Computed values

Crystal; Symmetry; System; Theory; Remark; Specific surface energy [J/m²]
indium aluminum selenide (InAlSe2); #160; (11-20) slab, 9.3 Å slab; r2SCAN-L; doubtful: it includes the strain energy of another functional's geometry; 0.26
cadmium mercury oxide (Cd2HgO3); #44; (010) slab, 10.8 Å slab; DFT (PBEsol); -; 0.77